Relaxed structures from a DFT study of a Ga vacancy near the interface of Al2O3 on As-terminated In0.5Ga0.5As(001)

They can include metastable forms and reference structures, such as a clean host or a free molecule. Learned potentials proposed many of the starting structures, and made any amorphous part.

A periodic cell (Al58As56Ga23H4In24O81, charge -1), relaxed in r2SCAN:
246
Lattice="11.849 0 0 0 11.7451 0 -0.5169 -0.4714 31.2563" pbc="T T T"
As 0.902 0.733 0.22
As 7.915 2.062 0.248
As 4.102 4.68 0.2
As 8.081 7.73 0.257
As 10.6 4.795 0.406
H 5.21 5.698 0.415
As 0.627 6.462 0.519
As 3.43 9.327 0.636
As 9.566 9.686 0.66
In 11.742 2.722 1.604
In 5.739 8.691 1.598
Ga 2.611 11.446 1.612
In 5.677 2.909 1.715
Ga 8.485 -0.017 1.78
Ga 2.582 5.665 1.923
Ga 8.957 5.912 1.864
In 11.653 8.583 1.911
As 4.069 1.263 3.033
As 7.334 4.396 3.132
As 10.01 1.369 3.168
As 4.14 7.143 3.21
As 7.204 10.158 3.235
As 1.38 4.066 3.324
As 1.353 10.127 3.309
As 10.088 7.253 3.522
Ga 2.801 2.658 4.72
Ga 8.589 2.812 4.656
In 5.661 5.662 4.748
Ga 2.762 8.626 4.681
In 11.556 11.611 4.705
In 5.629 11.657 4.7
In 11.669 5.605 4.794
Ga 8.605 8.722 4.784
As 1.403 7.181 6.141
As 1.373 1.261 6.189
As 7.185 1.387 6.226
As 4.085 4.162 6.209
As 9.971 4.197 6.181
As 7.24 7.199 6.179
As 4.1 10.115 6.166
As 9.978 10.174 6.203
Ga 8.66 -0.066 7.634
Ga 2.656 5.669 7.625
Ga 8.607 5.699 7.621
In 11.582 8.605 7.591
In 11.697 2.865 7.672
In 5.687 8.667 7.689
Ga 2.674 11.466 7.664
In 5.52 2.751 7.881
As 10.121 1.296 9.088
As 1.545 4.154 9.146
As 4.126 7.093 9.059
As 10.001 7.155 9.089
As 1.344 9.995 9.103
As 7.346 10.164 9.08
As 7.274 4.248 9.153
As 3.869 1.107 9.37
In -0.111 5.672 10.411
Ga 8.709 2.733 10.495
Ga 2.788 8.54 10.522
In 0.052 -0.008 10.603
Ga 8.757 8.739 10.559
In 5.765 11.521 10.644
In 5.663 5.694 10.679
As 2.147 1.567 11.316
As 10.09 4.23 11.933
As 7.34 1.398 12.04
As 4.048 4.117 11.975
As 1.376 7.132 12.004
As 7.368 7.221 11.985
As 4.247 9.905 12.005
As 10.194 10.237 11.994
Ga 2.886 -0.097 13.059
Ga 8.783 -0.039 13.415
Ga 2.803 5.651 13.392
Ga 8.705 5.715 13.387
In 5.777 2.943 13.528
In -0.131 8.681 13.476
In 5.828 8.566 13.626
In 11.481 3.036 13.765
As 4.189 1.224 14.722
As 1.51 10.339 14.693
As 10.034 7.144 14.847
As 4.026 7.106 14.946
As 7.478 10.253 14.872
As 10.126 1.301 15.143
As 1.496 4.24 15.122
As 7.37 4.429 15.056
Ga 2.908 8.93 16.194
In 5.672 -0.207 16.306
Ga 8.84 8.771 16.3
Ga 2.843 2.442 16.381
Ga 8.725 2.95 16.472
In -0.259 5.793 16.462
In -0.007 -0.245 16.555
In 5.556 5.721 16.576
As 0.824 8.01 17.433
As 6.622 7.983 17.507
H 8.451 0.332 17.733
As 7.343 1.369 17.746
As 2.163 0.551 17.807
As 4.571 3.501 17.759
As 4.712 9.631 17.848
As 10.703 9.475 17.89
As 10.022 4.541 18.243
H 1.193 7.737 18.88
Al 3.016 3.97 19.426
O 9.625 -0.238 19.743
O 1.418 4.683 19.747
O 6.902 5.906 19.826
Al -0.156 3.765 19.859
Al 6.937 7.856 19.898
O 0.009 1.976 19.958
Al 8.659 5.724 19.971
Al 1.585 1.069 20.081
Al 7.48 1.76 20.168
O 6.956 9.624 20.194
O 4.523 0.38 20.325
O 8.793 7.5 20.399
Al 10.416 1.063 20.493
O 9.146 2.347 20.519
O 3.835 5.18 20.55
Al 8.342 10.684 20.513
Al 5.628 10.835 20.591
Al 4.515 2.002 20.733
O 2.745 2.523 20.664
O 6.124 2.819 20.7
O 7.134 0.185 20.928
Al 5.492 5.758 20.868
Al 2.142 5.859 21.033
O 5.468 7.525 21.079
O 1.146 -0.095 21.293
O 2.646 7.537 21.399
O 11.161 3.875 21.591
O 8.759 4.973 21.605
O 0.397 6.406 21.593
Al 9.856 8.262 21.659
O -0.295 8.911 21.84
O 9.139 9.888 21.881
Al 9.349 3.335 22.015
Al 4.159 8.331 22
O 4.745 10.05 21.999
O 10.506 0.756 22.277
O 6.253 5.144 22.402
Al 1.093 7.87 22.379
Al 0.66 10.42 22.372
O 4.432 2.68 22.485
Al 6.194 3.343 22.455
O 2.002 4.783 22.494
O 7.811 2.567 22.65
Al 0.2 5.004 22.625
Al 2.722 3.207 22.71
Al 7.936 5.912 22.919
O 9.297 7.179 22.988
O 1.943 9.414 23.029
Al 9.745 10.875 23.214
Al 11.425 1.86 23.331
O 1.25 2.443 23.295
Al 4.803 10.992 23.562
O 5.899 0.759 23.741
O 10.114 3.014 23.677
O 4.115 7.731 23.707
O 11.416 10.74 23.82
O 8.479 0.039 24.012
Al 7.478 1.498 24.018
O 3.541 0.528 24.105
O 1.246 7.311 24.078
O 7.099 7.075 24.223
O 6.127 3.161 24.308
O -0.396 5.184 24.311
Al 4.642 1.955 24.425
O 8.322 4.867 24.387
O 6.142 10.021 24.36
O 9.065 9.452 24.529
O 3.232 3.306 24.605
Al 8.818 7.731 24.623
Al 2.593 8.579 24.555
Al 5.403 7.193 24.778
O 3.777 9.981 24.838
Al 9.969 4.305 24.905
O -0.013 1.405 25.003
Al 7.722 10.46 24.955
Al 6.688 4.632 25.109
Al 1.54 2.401 25.198
O 5.125 5.487 25.261
Al 0.828 6.097 25.31
Al -0.123 -0.277 25.4
Al 3.028 -0.287 25.662
O 7.898 1.669 25.814
Al 3.61 4.62 25.801
O 2.485 5.905 25.93
O 1.365 10.744 25.927
O 9.578 6.972 25.956
Al 5.326 9.857 25.982
O 0.985 3.69 26.231
O 2.465 1.31 26.275
O 4.944 1.977 26.254
O 5.331 8.099 26.309
O 2.249 8.441 26.314
O 10.326 0.049 26.482
O 9.863 3.461 26.453
Al 9.526 1.672 26.61
O 7.116 10.259 26.59
Al 6.555 2.329 26.774
O 6.82 4.093 26.756
O 0.305 6.72 26.888
O 4.418 11.115 26.874
Al 10.595 7.548 27.244
O 11.151 9.251 27.26
Al 1.148 9.558 27.336
O 3.514 3.86 27.445
Al 3.501 2.039 27.535
Al 2.148 6.981 27.473
Al 1.104 3.662 27.971
Al 5.206 7.622 28.045
Al 10.632 10.824 27.992
O 3.838 6.526 28.243
Al 9.693 3.709 28.317
Al 6.757 4.851 28.35
Al 7.696 10.016 28.256
O 9.378 1.934 28.378
O 6.897 2.023 28.438
O 6.592 6.586 28.412
O 8.416 8.462 28.364
O 0.475 11.132 28.364
O 1.852 2.134 28.61
Al 4.749 11.217 28.644
O 11.357 4.102 28.685
O 1.68 5.303 28.692
O 1.776 8.446 28.653
O 9.051 11.116 28.715
O 8.466 4.919 28.757
O 10.353 6.755 28.835
O 4.699 9.159 28.779
O 4.456 1.339 28.894
Al 3.62 4.891 28.978
O 6.546 11.165 29.006
Al 8.444 6.862 29.104
Al 7.995 0.803 29.222
O 5.423 4.102 29.217
O 2.976 11.039 29.19
Al 1.549 0.463 29.356
Al -0.085 5.724 29.371
Al 3.057 9.274 29.593
Al 5.664 2.357 29.716
H 9.478 9.435 30.49

A periodic cell (Al58As56Ga23H4In24O81, charge -1), relaxed in r2SCAN:
246
Lattice="11.849 0 0 0 11.7451 0 -0.5169 -0.4714 31.2563" pbc="T T T"
As 0.969 0.737 0.244
As 7.963 2.071 0.238
As 4.16 4.675 0.205
As 8.158 7.737 0.274
As 10.694 4.841 0.416
H 5.262 5.708 0.387
As 0.713 6.517 0.52
As 3.506 9.365 0.644
As 9.648 9.697 0.658
In -0.006 2.758 1.59
In 5.822 8.71 1.583
Ga 2.693 11.476 1.638
In 5.781 2.932 1.746
Ga 8.568 0.007 1.773
Ga 2.659 5.695 1.918
Ga 9.049 5.934 1.885
In 11.731 8.617 1.94
As 4.142 1.31 3.059
As 10.135 1.386 3.136
As 7.46 4.412 3.169
As 4.225 7.161 3.189
As 7.298 10.165 3.22
As 1.452 4.114 3.326
As 1.446 10.142 3.349
As 10.183 7.265 3.552
Ga 2.892 2.754 4.737
Ga 8.785 2.824 4.66
In 5.746 5.698 4.732
Ga 2.86 8.612 4.7
In 5.706 11.651 4.675
In 11.649 11.652 4.73
In 11.754 5.62 4.845
Ga 8.695 8.744 4.795
As 7.37 1.363 6.098
As 4.185 10.102 6.147
As 1.502 1.304 6.191
As 4.22 4.205 6.236
As 1.494 7.174 6.214
As 7.336 7.204 6.177
As 10.085 10.181 6.22
As 10.148 4.179 6.303
Ga 8.727 -0.07 7.618
Ga 8.679 5.704 7.642
In 5.75 2.653 7.722
Ga 2.88 5.758 7.687
In 5.789 8.688 7.674
In 11.698 8.66 7.657
Ga 2.9 11.584 7.657
In 0.046 2.771 7.831
As 10.106 1.338 9.115
As 7.273 4.287 9.121
As 4.21 7.207 9.147
As 10.025 7.207 9.081
As 1.427 10.163 9.095
As 7.37 10.203 9.097
As 4.011 1.386 9.17
As 1.635 4.396 9.36
In 5.656 -0.111 10.481
Ga 8.742 2.875 10.495
Ga 2.76 8.661 10.533
In -0.155 -0.118 10.628
In 11.605 5.779 10.585
Ga 8.634 8.667 10.568
In 5.48 5.487 10.73
As 3.289 3.894 11.4
As 7.358 1.383 11.917
As 1.458 1.509 11.868
As 7.202 7.135 11.961
As 1.305 7.286 12.02
As 4.167 10.082 11.991
As 10.022 10.165 12.03
As 10.092 4.207 12.068
Ga 2.699 -0.102 13.198
Ga 2.582 5.556 13.243
Ga 8.647 5.725 13.356
Ga 8.721 -0.014 13.467
In 11.6 8.721 13.541
In -0.155 2.674 13.559
In 5.706 8.603 13.555
In 5.979 2.712 13.657
As 4.051 1.323 14.714
As 3.937 7.013 14.801
As 1.427 10.285 14.805
As 9.921 7.154 14.865
As 7.358 10.265 14.852
As 10.089 1.33 15.148
As 1.328 4.249 15.083
As 7.336 4.462 15.073
Ga 2.824 8.793 16.169
In 5.559 -0.184 16.297
Ga 8.738 8.796 16.297
Ga 2.725 2.595 16.386
In 11.497 5.78 16.439
Ga 8.691 2.917 16.483
In 5.449 5.734 16.529
In -0.105 -0.237 16.608
As 0.724 7.965 17.465
As 6.53 7.977 17.482
H 8.354 0.299 17.708
As 4.535 3.525 17.747
As 2.103 0.631 17.763
As 7.264 1.354 17.752
As 4.607 9.595 17.787
As 10.615 9.459 17.914
As 9.965 4.529 18.24
H 1.059 7.668 18.915
Al 2.988 3.975 19.426
O 9.592 -0.216 19.727
O 1.389 4.688 19.748
Al -0.187 3.774 19.849
O 6.861 5.916 19.811
Al 6.893 7.865 19.877
O -0.017 1.986 19.962
Al 8.615 5.727 19.96
Al 1.561 1.083 20.064
Al 7.456 1.755 20.171
O 6.921 9.643 20.16
O 4.52 0.381 20.31
O 8.751 7.505 20.389
Al 10.39 1.073 20.489
O 9.119 2.352 20.518
Al 8.324 10.684 20.496
O 3.806 5.185 20.552
Al 5.628 10.856 20.63
Al 4.493 2 20.735
O 2.729 2.525 20.655
O 6.101 2.817 20.699
Al 5.461 5.769 20.865
O 7.129 0.185 20.959
Al 2.117 5.864 21.033
O 5.439 7.538 21.073
O 1.138 -0.096 21.269
O 2.624 7.542 21.402
O 11.131 3.891 21.582
O 8.726 4.979 21.595
O 0.375 6.414 21.596
Al 9.838 8.263 21.64
O -0.312 8.918 21.835
O 9.12 9.889 21.864
Al 9.326 3.345 22.009
Al 4.134 8.341 22.003
O 4.733 10.058 22.012
O 10.494 0.755 22.27
O 6.228 5.153 22.396
Al 1.074 7.877 22.383
Al 0.651 10.427 22.359
O 4.411 2.678 22.484
Al 6.174 3.349 22.452
O 1.977 4.783 22.493
O 7.792 2.576 22.65
Al 0.176 5.009 22.621
Al 2.705 3.212 22.718
Al 7.915 5.921 22.911
O 9.288 7.18 22.975
O 1.932 9.421 23.027
Al 9.733 10.869 23.203
Al 11.408 1.858 23.331
O 1.236 2.436 23.297
Al 4.794 10.995 23.578
O 5.888 0.763 23.741
O 10.099 3.017 23.669
O 4.102 7.734 23.708
O 11.409 10.747 23.81
O 8.472 0.039 24.006
Al 7.47 1.496 24.011
O 3.532 0.529 24.111
O 1.232 7.319 24.081
O 7.09 7.085 24.212
O 6.107 3.169 24.304
O 11.441 5.188 24.31
Al 4.632 1.959 24.427
O 8.309 4.875 24.378
O 6.137 10.027 24.367
O 9.061 9.453 24.514
O 3.22 3.309 24.604
Al 8.816 7.731 24.614
Al 2.581 8.584 24.559
Al 5.394 7.195 24.773
O 3.77 9.981 24.844
Al 9.955 4.31 24.896
O -0.033 1.408 25.008
Al 7.721 10.46 24.957
Al 6.679 4.633 25.106
Al 1.527 2.4 25.202
O 5.118 5.491 25.261
Al 0.82 6.098 25.31
Al -0.131 -0.281 25.394
Al 3.023 -0.286 25.668
O 7.894 1.672 25.806
Al 3.602 4.622 25.801
O 2.479 5.908 25.928
O 1.358 10.745 25.929
O 9.576 6.979 25.951
Al 5.326 9.855 25.988
O 0.979 3.692 26.232
O 2.46 1.312 26.277
O 4.941 1.983 26.255
O 5.333 8.096 26.307
O 2.245 8.444 26.319
O 9.858 3.463 26.442
O 10.317 0.039 26.477
Al 9.527 1.67 26.596
O 7.121 10.252 26.593
Al 6.554 2.332 26.772
O 6.825 4.096 26.752
O 0.303 6.72 26.888
O 4.424 11.122 26.871
Al 10.593 7.548 27.246
O 11.153 9.25 27.265
Al 1.148 9.559 27.344
O 3.509 3.861 27.445
Al 3.501 2.041 27.537
Al 2.145 6.98 27.477
Al 1.11 3.664 27.972
Al 5.212 7.618 28.043
Al 10.632 10.824 27.991
O 3.841 6.524 28.241
Al 9.699 3.707 28.302
Al 6.766 4.853 28.347
Al 7.702 10.012 28.26
O 9.384 1.932 28.364
O 6.901 2.019 28.434
O 6.599 6.588 28.424
O 8.427 8.46 28.367
O 0.472 11.136 28.371
O 1.856 2.135 28.612
Al 4.757 11.22 28.641
O 11.359 4.099 28.681
O 1.683 5.3 28.696
O 1.782 8.447 28.661
O 9.056 11.114 28.72
O 8.473 4.912 28.761
O 10.359 6.751 28.838
O 4.709 9.159 28.769
O 4.461 1.34 28.897
Al 3.626 4.89 28.98
O 6.551 11.166 29.006
Al 8.458 6.861 29.114
Al 8.003 0.803 29.214
O 5.432 4.099 29.203
O 2.98 11.037 29.171
Al 1.56 0.461 29.356
Al -0.086 5.716 29.387
Al 3.069 9.276 29.59
Al 5.671 2.359 29.718
H 9.586 9.413 30.49

A periodic cell (Al58As56Ga23H4In24O81, charge +1), relaxed in r2SCAN:
246
Lattice="11.849 0 0 0 11.7451 0 -0.5169 -0.4714 31.2563" pbc="T T T"
As 0.934 0.679 0.238
As 4.125 4.648 0.214
As 7.946 2.03 0.262
As 8.119 7.687 0.275
As 10.623 4.755 0.413
H 5.233 5.664 0.445
As 0.643 6.424 0.513
As 3.463 9.286 0.633
As 9.597 9.647 0.667
In 11.788 2.685 1.58
In 5.784 8.656 1.565
Ga 2.642 11.39 1.62
In 5.709 2.861 1.7
Ga 8.502 11.69 1.759
Ga 2.605 5.641 1.913
Ga 8.997 5.869 1.877
In 11.678 8.529 1.907
As 4.101 1.211 3.045
As 10.06 1.321 3.128
As 7.367 4.351 3.128
As 4.17 7.119 3.192
As 7.24 10.102 3.232
As 1.401 4.042 3.318
As 1.392 10.042 3.327
As 10.123 7.209 3.547
Ga 8.661 2.763 4.59
Ga 2.843 2.649 4.679
In 5.698 5.65 4.704
Ga 2.802 8.544 4.706
In 5.629 11.548 4.687
In 11.557 11.526 4.651
In 11.711 5.565 4.808
Ga 8.627 8.675 4.789
As 1.406 1.194 6.101
As 7.286 1.287 6.098
As 4.154 4.131 6.181
As 9.988 4.163 6.182
As 1.466 7.079 6.225
As 7.26 7.151 6.196
As 4.137 9.999 6.223
As 10.024 10.102 6.216
In 11.622 2.636 7.545
Ga 8.632 5.68 7.637
In 11.65 8.566 7.614
Ga 2.699 11.457 7.589
Ga 8.629 11.57 7.59
In 5.766 2.737 7.667
Ga 2.833 5.615 7.673
In 5.681 8.499 7.784
As 10.026 1.241 9.048
As 1.359 4.124 9.047
As 4.07 1.217 9.056
As 10.031 7.133 9.095
As 1.415 10.002 9.107
As 7.289 10.12 9.09
As 7.279 4.252 9.161
As 4.185 6.902 9.31
As 2.871 2.817 10.542
Ga 8.705 2.753 10.477
In 11.635 11.519 10.478
In 5.759 -0.144 10.616
In 11.59 5.606 10.56
Ga 2.825 8.545 10.562
Ga 8.666 8.659 10.552
In 5.631 5.307 11.01
As 1.352 1.367 11.883
As 7.324 1.443 12.015
As 10 4.189 12.046
As 1.326 7.139 11.982
As 7.276 7.18 11.978
As 4.168 10.056 11.99
As 10.04 10.164 12.021
In 5.737 3.249 13.195
Ga 2.836 -0.07 13.267
Ga 8.658 5.774 13.431
Ga 8.747 0.027 13.458
In -0.183 2.833 13.54
In -0.205 8.707 13.501
In 5.803 8.681 13.543
Ga 2.354 6.006 13.839
As 4.188 1.501 14.578
As 1.435 10.326 14.752
As 9.974 7.203 14.883
As 7.421 10.323 14.862
As 7.31 4.464 15.028
As 4.056 7.212 14.965
As 10.133 1.375 15.104
As 1.306 4.261 15.184
In 5.627 -0.031 16.224
Ga 8.779 8.85 16.319
Ga 2.863 8.99 16.262
Ga 2.847 2.569 16.361
Ga 8.682 2.962 16.427
In 11.471 5.862 16.546
In -0.081 -0.184 16.576
In 5.561 5.774 16.59
As 0.78 8.052 17.479
As 6.576 8.067 17.493
H 8.399 0.347 17.699
As 2.149 0.626 17.708
As 7.317 1.412 17.748
As 4.58 3.586 17.721
As 4.694 9.765 17.78
As 10.658 9.534 17.916
As 9.979 4.525 18.256
H 1.127 7.795 18.932
Al 3.023 3.988 19.418
O 9.615 -0.198 19.718
O 1.419 4.702 19.739
O 6.882 5.943 19.801
O 0.014 1.992 19.923
Al -0.148 3.781 19.859
Al 6.92 7.888 19.896
Al 1.597 1.088 20.025
Al 8.636 5.749 19.973
Al 7.468 1.788 20.194
O 6.947 9.66 20.178
O 4.534 0.377 20.317
O 8.78 7.525 20.385
Al 10.419 1.091 20.482
O 9.142 2.373 20.51
O 2.768 2.508 20.539
O 3.831 5.194 20.545
Al 8.35 10.708 20.501
Al 5.653 10.867 20.648
O 6.085 2.821 20.705
Al 4.487 1.985 20.778
Al 5.481 5.786 20.863
O 7.15 0.208 20.95
Al 2.142 5.87 21.033
O 5.456 7.556 21.067
O 1.161 -0.095 21.225
O 2.645 7.548 21.398
O 11.163 3.888 21.587
O 8.748 4.994 21.599
O 0.394 6.42 21.591
Al 9.859 8.276 21.649
O -0.289 8.927 21.821
O 9.148 9.906 21.861
Al 9.344 3.356 22.012
Al 4.15 8.351 22.01
O 4.754 10.066 22.02
O 10.523 0.784 22.261
Al 0.677 10.44 22.337
O 6.244 5.165 22.39
Al 1.092 7.887 22.377
O 4.389 2.698 22.494
Al 6.174 3.364 22.457
O 1.996 4.803 22.504
O 7.798 2.589 22.634
Al 0.189 5.025 22.628
Al 2.729 3.27 22.846
Al 7.929 5.931 22.923
O 9.303 7.192 22.978
O 1.954 9.432 23.016
Al 9.754 10.879 23.204
Al 11.421 1.88 23.339
O 1.256 2.453 23.334
Al 4.808 11.002 23.584
O 5.901 0.779 23.723
O 10.107 3.035 23.674
O 4.116 7.739 23.712
O 11.433 10.761 23.792
O 8.491 0.053 23.998
Al 7.486 1.507 24.002
O 3.55 0.536 24.13
O 1.241 7.335 24.08
O 7.105 7.102 24.212
O 6.114 3.177 24.304
O -0.391 5.196 24.32
O 8.314 4.882 24.389
O 6.155 10.048 24.376
Al 4.655 1.955 24.451
O 9.082 9.469 24.515
O 3.243 3.323 24.65
Al 8.829 7.747 24.615
Al 2.595 8.595 24.556
Al 5.411 7.205 24.779
O 3.785 9.985 24.848
Al 9.965 4.324 24.908
O -0.041 1.411 25.018
Al 7.742 10.477 24.962
Al 6.69 4.633 25.123
Al 1.516 2.388 25.244
O 5.135 5.502 25.277
Al 0.825 6.125 25.315
Al -0.125 -0.285 25.389
Al 3.034 -0.29 25.678
O 7.906 1.674 25.803
Al 3.624 4.639 25.836
O 2.478 5.905 25.938
O 9.589 6.985 25.949
O 1.365 10.743 25.925
Al 5.344 9.863 25.994
O 2.468 1.304 26.298
O 4.96 1.969 26.269
O 0.979 3.675 26.27
O 5.347 8.104 26.315
O 2.254 8.443 26.317
O 9.865 3.467 26.449
O 10.324 0.031 26.478
Al 9.545 1.67 26.591
O 7.141 10.26 26.598
Al 6.573 2.322 26.783
O 6.824 4.087 26.766
O 0.309 6.719 26.909
O 4.427 11.112 26.888
Al 10.594 7.554 27.251
O 11.161 9.251 27.268
Al 1.153 9.556 27.339
Al 3.515 2.036 27.55
O 3.532 3.857 27.464
Al 2.159 6.986 27.476
Al 1.11 3.648 28.003
Al 5.223 7.617 28.047
Al 10.645 10.825 27.993
O 3.85 6.521 28.246
Al 9.703 3.701 28.307
Al 7.715 10.01 28.263
O 9.393 1.923 28.364
Al 6.766 4.841 28.362
O 6.603 6.577 28.426
O 8.426 8.453 28.378
O 0.488 11.132 28.371
O 6.916 2.022 28.45
O 1.87 2.126 28.641
O 11.36 4.097 28.703
O 1.694 5.291 28.713
O 1.788 8.444 28.659
O 9.072 11.104 28.734
Al 4.768 11.21 28.654
O 8.477 4.907 28.767
O 10.358 6.75 28.841
O 4.72 9.152 28.79
O 4.471 1.331 28.907
Al 3.63 4.888 28.99
O 6.566 11.164 29.012
Al 8.453 6.846 29.102
Al 8.017 0.794 29.214
O 5.437 4.096 29.239
O 2.996 11.03 29.208
Al 1.571 0.448 29.364
Al -0.07 5.728 29.352
Al 3.075 9.264 29.591
Al 5.678 2.349 29.719
H 9.507 9.388 30.496

A periodic cell (Al58As56Ga23H4In24O81, charge +1), relaxed in r2SCAN:
246
Lattice="11.849 0 0 0 11.7451 0 -0.5169 -0.4714 31.2563" pbc="T T T"
As 7.947 2.095 0.243
As 4.156 4.767 0.237
As 0.95 0.791 0.253
As 8.125 7.777 0.282
As 10.684 4.91 0.429
H 5.266 5.794 0.401
As 0.707 6.571 0.513
As 3.486 9.4 0.653
As 9.607 9.742 0.661
In -0.018 2.825 1.586
In 5.812 8.779 1.577
Ga 2.675 11.519 1.619
In 5.745 3 1.699
Ga 8.532 0.053 1.766
Ga 2.649 5.785 1.933
Ga 9.033 5.999 1.888
In 11.715 8.675 1.898
As 4.133 1.361 3.036
As 10.105 1.441 3.122
As 7.425 4.465 3.131
As 4.199 7.27 3.221
As 7.266 10.232 3.249
As 1.431 4.198 3.338
As 1.417 10.194 3.327
As 10.163 7.353 3.54
Ga 8.728 2.885 4.6
In 11.607 -0.065 4.683
In 5.679 -0.009 4.682
Ga 2.862 2.779 4.68
In 5.757 5.789 4.685
Ga 2.82 8.716 4.721
In 11.756 5.747 4.83
Ga 8.684 8.82 4.794
As 1.442 1.352 6.148
As 7.378 1.41 6.125
As 4.196 4.274 6.144
As 10.069 4.29 6.187
As 7.313 7.293 6.177
As 4.125 10.248 6.202
As 10.074 10.246 6.241
As 1.456 7.311 6.261
In 11.681 2.793 7.627
In 5.82 2.885 7.612
Ga 2.866 5.79 7.576
Ga 8.718 5.827 7.596
In 5.743 8.78 7.642
Ga 2.726 -0.091 7.696
Ga 8.738 -0.029 7.664
In 11.707 8.836 7.757
As 1.487 4.322 9.047
As 4.185 1.426 9.101
As 7.368 4.366 9.08
As 4.134 7.274 9.064
As 10.083 7.254 9.098
As 7.347 10.242 9.102
As 10.15 1.347 9.172
As 1.365 10.373 9.335
Ga 8.745 2.871 10.478
In 5.725 5.81 10.51
Ga 2.717 8.664 10.536
In 5.787 -0.054 10.629
As 2.675 2.759 10.585
In 11.62 5.699 10.555
Ga 8.715 8.753 10.558
In -0.066 0.274 11.036
As 4.253 10.004 11.938
As 7.434 1.421 12.018
As 10.109 4.16 12.042
As 4.149 4.257 11.957
As 1.367 7.161 11.989
As 7.343 7.214 11.99
As 10.096 10.205 12.029
In -0.151 2.356 13.254
Ga 2.615 5.588 13.441
Ga 8.661 5.65 13.383
In 11.591 8.599 13.45
Ga 8.752 -0.076 13.512
In 5.804 2.808 13.495
In 5.781 8.564 13.612
Ga 3.035 11.233 13.572
As 4.118 1.253 14.762
As 9.928 7.099 14.844
As 1.342 10.156 14.828
As 1.278 4.013 14.895
As 3.981 7.036 14.869
As 7.381 10.24 14.904
As 7.298 4.384 15.026
As 10.121 1.293 15.136
In 11.493 5.628 16.335
Ga 2.817 8.746 16.253
Ga 8.749 8.726 16.311
In 5.595 -0.23 16.39
Ga 2.693 2.498 16.368
Ga 8.689 2.894 16.453
In 5.491 5.685 16.546
In -0.142 11.468 16.65
As 0.729 7.817 17.421
As 6.544 7.933 17.493
H 8.374 0.295 17.738
As 2.097 0.532 17.742
As 4.495 3.502 17.673
As 7.284 1.352 17.77
As 4.608 9.541 17.823
As 10.648 9.35 17.901
As 9.976 4.478 18.215
H 1.063 7.51 18.867
Al 3.002 3.941 19.413
O 9.632 -0.263 19.709
O 1.4 4.657 19.738
Al -0.169 3.739 19.847
O 6.869 5.889 19.803
O -0.007 1.953 19.935
Al 6.908 7.841 19.893
Al 1.567 1.045 20.041
Al 8.624 5.704 19.953
Al 7.449 1.745 20.21
O 6.94 9.622 20.152
O 4.553 0.331 20.303
O 8.765 7.48 20.381
Al 10.403 1.043 20.482
O 9.127 2.324 20.507
O 2.754 2.46 20.538
O 3.818 5.154 20.528
Al 8.352 10.659 20.489
O 6.062 2.781 20.703
Al 5.664 10.827 20.672
Al 4.47 1.935 20.777
Al 5.466 5.746 20.858
O 7.162 0.159 20.969
Al 2.128 5.835 21.022
O 5.451 7.516 21.073
O 1.147 -0.122 21.258
O 2.638 7.511 21.399
O 11.141 3.863 21.573
O 8.733 4.955 21.583
O 0.384 6.39 21.583
Al 9.851 8.234 21.643
O -0.301 8.891 21.83
O 9.133 9.861 21.86
Al 9.33 3.32 22.001
Al 4.142 8.315 22.01
O 4.751 10.03 22.03
O 10.503 0.739 22.263
O 6.228 5.129 22.387
Al 1.085 7.851 22.378
Al 0.659 10.403 22.354
O 4.372 2.658 22.493
Al 6.155 3.33 22.454
O 1.983 4.769 22.492
O 7.779 2.553 22.624
Al 0.176 4.992 22.615
Al 2.713 3.237 22.842
Al 7.917 5.896 22.907
O 9.288 7.155 22.973
O 1.942 9.397 23.021
Al 9.734 10.836 23.207
Al 11.406 1.84 23.335
O 1.237 2.426 23.331
Al 4.792 10.973 23.593
O 5.887 0.751 23.727
O 10.093 2.999 23.662
O 4.104 7.715 23.715
O 11.413 10.727 23.805
O 8.476 0.019 24.002
Al 7.475 1.475 23.998
O 3.535 0.512 24.131
O 1.233 7.298 24.08
O 7.09 7.064 24.21
O 6.099 3.155 24.301
O 11.444 5.166 24.307
Al 4.639 1.933 24.449
O 8.305 4.851 24.372
O 6.139 10.018 24.383
O 9.06 9.435 24.513
O 3.226 3.305 24.644
Al 8.812 7.711 24.61
Al 2.581 8.565 24.561
Al 5.399 7.187 24.783
Al 9.953 4.295 24.89
O 3.767 9.962 24.856
O -0.058 1.389 25.02
Al 7.726 10.448 24.968
Al 6.677 4.62 25.108
Al 1.497 2.373 25.241
O 5.119 5.483 25.272
Al 0.813 6.086 25.315
Al -0.144 -0.307 25.395
Al 3.018 -0.306 25.683
O 7.896 1.662 25.794
Al 3.611 4.622 25.83
O 2.469 5.892 25.94
O 1.349 10.735 25.94
O 9.571 6.962 25.951
Al 5.327 9.845 26.002
O 2.454 1.295 26.294
O 4.943 1.964 26.267
O 0.962 3.673 26.258
O 5.338 8.085 26.319
O 2.233 8.429 26.321
O 9.856 3.452 26.437
O 10.304 0.013 26.48
Al 9.531 1.655 26.587
O 7.121 10.253 26.605
Al 6.561 2.318 26.766
O 6.82 4.084 26.755
O 0.295 6.701 26.901
O 4.419 11.107 26.884
Al 10.585 7.536 27.244
O 11.146 9.237 27.268
Al 1.137 9.545 27.347
Al 3.498 2.032 27.547
O 3.514 3.851 27.463
Al 2.14 6.973 27.478
Al 1.093 3.651 27.995
Al 10.623 10.809 27.995
Al 5.209 7.61 28.053
O 3.835 6.517 28.246
Al 9.689 3.7 28.285
Al 7.693 10.01 28.272
O 9.381 1.922 28.358
O 6.903 2.012 28.43
Al 6.756 4.836 28.355
O 6.591 6.572 28.442
O 8.408 8.455 28.38
O 0.459 11.12 28.39
O 1.853 2.128 28.627
O 11.342 4.094 28.7
O 1.677 5.284 28.715
O 1.776 8.436 28.667
O 9.052 11.106 28.735
Al 4.752 11.213 28.652
O 8.464 4.899 28.77
O 10.341 6.747 28.84
O 4.704 9.149 28.787
O 4.455 1.332 28.909
Al 3.616 4.888 28.988
O 6.548 11.166 29.023
Al 8.442 6.851 29.107
Al 8.007 0.801 29.21
O 5.423 4.086 29.225
O 2.971 11.033 29.181
Al 1.55 0.456 29.355
Al -0.097 5.72 29.376
Al 3.059 9.272 29.588
Al 5.676 2.345 29.703
H 9.508 9.479 30.488
